Calculated properties

At the Boltzmann equation in r2SCAN+rVV10 level, defect chalcopyrite ZnGa2Te4 [I-4] shows a ratio of largest to smallest principal lattice thermal conductivity at 300 K from the phonon Boltzmann equation at the r²SCAN level of 1.11, a lowest principal lattice thermal conductivity at 300 K from the phonon Boltzmann equation with r2SCAN force constants of 5.39 W m⁻¹ K⁻¹, a mean relative phonon linewidth at 300 K (dispersion-corrected r2SCAN) of 0.8 % and a Tr(κ_L)/3 at 300 K from DFT (r2SCAN) and the Boltzmann transport equation of 5.58 W m⁻¹ K⁻¹.
According to DFT (r2SCAN), zirconium aluminum nitride (Zr₄AlN₂) [Cmcm] has a r2SCAN plasma frequency of 3.27 eV, a r2SCAN square-wire resistivity ρ (w = 8 nm, T = 300 K) of 29.7 μΩ·cm, a r2SCAN electron-phonon resistivity at 77 K in the Ziman approximation of 4.49 μΩ·cm, a Drude relaxation time at 300 K (r2SCAN) of 11.1 fs, a temperature coefficient of the phonon-limited resistivity at 300 K in r2SCAN of 0.408 % per K and an electrical resistivity anisotropy ratio (max/min) of 3.86.
According to Boltzmann equation in r2SCAN+U+rVV10, with Mg's mass set to 58.7, MgSO4 [Cmcm] (temperature: 300, mass of: Mg, mass: 58.7) has a four-phonon scattering fraction for heat-carrying phonons at 300 K (BTE, r2SCAN+U, one element's mass changed) of 6.9 %, a phonon mean free path at 50% cumulative lattice thermal conductivity at 300 K (BTE, r2SCAN+U, one element's mass changed) of 22.7 nm, a κ_L along a at 300 K (r2SCAN+U BTE, one element's mass changed) of 10.50 W m⁻¹ K⁻¹, a κ_ph along b (300 K, Peierls–Boltzmann equation, r²SCAN+U, mass substitution on one element) of 6.76 W m⁻¹ K⁻¹ and a κ_L along c at 300 K (r2SCAN+U BTE, modified mass for one element) of 6.95 W m⁻¹ K⁻¹.
At the DFT (r2SCAN) level, zirconium nickel germanide (Zr₃Ni₄Ge₄) [Immm] shows a heat of formation of -0.76 eV per atom.
According to DFT (r2SCAN), CaCrO4 [I41/amd] has a net spin moment of 0.00 μB/atom.
According to DFT (r2SCAN), the (11-21) surface of CaAg2Zn3 [P6/mmm] has a specific surface energy of 0.97 J/m².
According to DFT (r2SCAN), BaZn2O3 [Cmc21] has a high-frequency dielectric constant of 3.98, a lowest Γ-point optical vibrational wavenumber of 63 cm-1 and a max. Gamma-point phonon frequency (incl. LO/TO splitting) of 584 cm-1.
At the the Bethe-Salpeter equation for an X-ray absorption spectrum (on r2SCAN's bands) level, ScAlCO [P63mc] shows a BSE-calculated cross-section σ at the first peak of the carbon K-edge NEXAFS spectrum of 1.50 Mb.
According to DFT (r2SCAN), scandium nickel gallium germanide (Sc₂NiGaGe₅) [Amm2] has a density of 6.11 g/cc, a formation energy with respect to competing phases of 60 meV per atom, an atomisation energy per atom of 4.33 eV per atom and a DOS at the Fermi level of 0.36 per eV per atom.
According to DFT (r2SCAN), copper mercury aluminum sulfide (CuHg₂AlS₄) [I4̄2m] has a r2SCAN electronic dielectric constant of 8.05.
According to r2SCAN+rVV10, Li₂CdGeS₄ [Pmn2₁] has a density of 3.24 g/cc, a formation energy with respect to competing phases of -11 meV per atom and an atomisation energy per atom of 3.61 eV per atom.
At the r2SCANh level, indium gallium selenide (InGaSe₃) [P6₁] (remark: without LO-TO splitting) shows a highest Γ-point phonon frequency of 274 cm-1.
According to r2SCAN+rVV10, magnesium hafnium oxide (MgHfO₃) [R3c] has a net spin moment of 0.00 μB/atom.
At the r2SCAN+D4 level, Ge₂Te₃ [P3̄1m] (remark: without scattering by electrons) shows a κ_L along a at 300 K (BTE, r2SCAN) of 2.33 W m⁻¹ K⁻¹, a phonon thermal conductivity along b at 300 K from r²SCAN Boltzmann transport calculations of 2.33 W m⁻¹ K⁻¹, a c-axis κ_lat at 300 K from first-principles Boltzmann transport (r²SCAN) of 0.83 W m⁻¹ K⁻¹, a κ_L (avg., isotopically pure, 300 K, r2SCAN-BTE) of 1.84 W m⁻¹ K⁻¹ and a highest directional κ_L at 300 K (r2SCAN+vdW) of 2.3 W m⁻¹ K⁻¹.
At the DFT (r2SCAN) level, ordered TiIn₀.₈Al₀.₂ [P4/mmm] (remark: the magnetic order is undecided) shows a maximum local magnetic moment of 0.90 μB, a magnetization of 0.00 T, an absolute spin polarisation at the Fermi level of 0.00 % and an energy of the lowest non-ferromagnetic order relative to the ferromagnetic state of -4 meV per magnetic atom.
According to DFT (r2SCAN), Na₆OTe₂ [P3̄m1] has a heat of formation of -1.18 eV per atom.
At the AMSET without the carriers' screening of phonons (r2SCAN's bands fitted to HSE06's, with spin-orbit coupling) level, alpha-ScO(OH) [Pnma] shows an electron mobility at 300 K (AMSET) of 11 cm²/Vs, an AMSET power factor at 300 K and optimal electron doping of 9.9 μW/(cm K²), a Seebeck coefficient calculated with AMSET at 300 K and an electron concentration of 10¹⁹ cm⁻³ of -473 μV K⁻¹, a maximum n-type thermoelectric figure of merit at 300 K for an assumed κ_L of 0.26, an electron mobility μ_e at 300 K along the second-highest-mobility axis (AMSET) of 10 cm²/Vs and a Fröhlich scattering rate for electrons in the pristine material at 300 K of 61.4 per ps.
At the DFT-PBEsol level, intermetallic ScHf₂NbCo₈ [R3m] shows a shear modulus G of 108 GPa and an E of 277 GPa.
According to r2SCAN+U, barium vanadium oxide (BaV₁₀O₁₇) [C2/c] has a heat of formation of -2.61 eV per atom.
According to DFT (r2SCAN), intermetallic Gd₂CoSn₆ [Cmmm] has a bulk modulus of 67 GPa.
According to DFT (r2SCAN), the (110) face of manganese aluminum silicide (Mn₆AlSi) [P4/mmm] has a specific surface energy of 2.07 J/m².
According to DFT (r2SCAN), intermetallic Cu₂Al [P6₃/mmc] has a density of 6.88 g/cc, a formation energy with respect to competing phases of 45 meV per atom, an atomisation energy per atom of 3.98 eV per atom and a DOS at the Fermi level of 0.17 per eV per atom.
At the DFT (r2SCAN) level, the (112̄0) face of Hf₅BSb₃ [P6₃/mcm] shows a specific surface energy of 1.22 J/m².
According to r2SCAN+U, magnesium manganese oxide (Mg₃MnO₄) [I4/mmm] (remark: without scattering by spins) has a κ_ph,a (300 K, r2SCAN+U BTE) of 20.42 W m⁻¹ K⁻¹, a lattice thermal conductivity along the b axis at 300 K (BTE, r2SCAN+U) of 20.42 W m⁻¹ K⁻¹, a r²SCAN+U Boltzmann transport lattice thermal conductivity κ_lat along [001] at 300 K of 19.60 W m⁻¹ K⁻¹, a maximum directional κ_L at 300 K from the r2SCAN+U phonon Boltzmann transport equation of 20.42 W m⁻¹ K⁻¹ and a κ_l,avg (300 K, isotopically pure, BTE, r²SCAN+U) of 20.59 W m⁻¹ K⁻¹.